Computed values

With PET-OMAD-S (machine-learned potential), we obtain for the (110) face of Hf3MgN (space group No. 63) (9.4 Å slab) an E_surf of 1.95 J m⁻².

Calculations on a neutral Cu-on-Ru antisite (site 2 of 2) in Ru2IrCuAl4 (space group P4/mmm) (32-atom cell) with HSE06 yield a near-Fermi-level density of states (DOS, window half-width ≈ 0.4 eV) of 0.244 states/eV per atom.

Calculations on Ca3SrBa4Te8 (space group No. 166) with vdW-DF (remark: doubtful: it includes the strain energy of another functional's geometry) yield an enthalpy of formation of -1.93 eV per atom.

Calculations on a Cr dopant on a Ti site in B1 TiC (12.5% Cr substitution) with HSE06 yield a near-Fermi-level density of states (DOS, window half-width ≈ 0.4 eV) of 0.239 states/eV per atom, an electron spin polarization in an energy window around EF of 58.77 %, a total magnetic moment per cell of 2.286 μB and a largest local spin magnetic moment μ_spin of 2.257 μB.

Calculations on HfTi2Ru2NiGa2Al (space group Amm2) with MVS yield a near-Fermi-level density of states (DOS, window half-width ≈ 0.4 eV) of 0.571 states/eV per atom.

With SCAN+rVV10, we obtain for a neutral missing Si atom (site 7 of 10) in SnSi10C (space group No. 6) (48-atom cell, μi = μi(pure element)) (remark: doubtful: it includes the strain energy of another functional's geometry) an E_form of 3.94 eV.

Calculations on a (110) film of Ta4Nb4Mo (about 14 Å thick (on the ordered crystal's own axes), with Ti for the outermost Nb) with PBEsol yield an average nearest-neighbor distance of 2.741 Å, a vertical height h between the lowest and highest atoms of 11.40 Å and a nearest-neighbor distance between a substituted site and the rest of the film of 2.756 Å.

Calculations on Hg substituting for Tl in GdTlSe2 (space group R-3m) (1 in 7) with r²SCAN (remark: doubtful) yield a total magnetic moment per cell of 49 μB and a largest local spin magnetic moment μ_spin of 7.022 μB.

Calculations on a neutral missing Sr atom in Ga3InAu4Sr2 (space group No. 115) (30-atom cell, μi = μi(pure element)) with PBEsol yield an E_form of 3.44 eV.

With PBEsol, we obtain for ScLuLa2O6 (space group No. 156) a me* of 1.26 m₀.

With rVV10+SOC, we obtain for a slab cut parallel to the (111) plane of V (about 8 Å thick, with tungsten in place of the outermost vanadium) an electron work function of 4.44 eV.

Calculations on the (11-20) face of Al4InP4As (space group No. 160) (7.9 Å slab) with PBEsol yield an ionization energy of 5.60 eV.